Calculations on barium triselenide(001) in Cmcm (t_film = 8.8 Å) with r2SCAN+D4 yield a surface energy of 0.30 J/m².
Calculations on a bismuth atom occupying a tellurium lattice site in VTeSe4 in C2/m (1 in every 6 substituted) with r2SCAN+D3(BJ) yield a lattice constant a of 12.20 Å, a lattice constant b of 3.656 Å, a lattice constant c of 6.681 Å, a mean distance from the doped site to its 6 nearest neighbours of 2.824 Å and a change in volume per atom of 0.098 %.
With PBEsol, we obtain for a (10-10) film of TaAu5 (about 13 Å thick ({11-20} on the underlying hexagonal axes), with Cu for the outermost Au) a density of states within about 0.2 eV of the Fermi level of 0.656 states/eV per atom.
With BEEF-vdW, we obtain for N substituting for C (site 1 of 4) in Si8C7Ge in Amm2 (1 in 14) a substitution energy of -0.06 eV.